Calculated properties

the transition state for the gas-phase abstraction reaction WOF₄ + SiCl₃ → WOF₃ + SiCl₃F (doublet path) was studied in ωB97X-D3(BJ), where its Mayer bond index of the additional F–Si bond joining the two reactants equals 0.22, its Hirshfeld partial charge summed over the first reactant's atoms equals -0.14 e and its net unpaired spin population on the atoms from the first reactant equals 0.45.